DFT results

r2SCAN run on LaPt2Zn3 (space group P6/mmm) finished: bulk modulus B0 = 123 GPa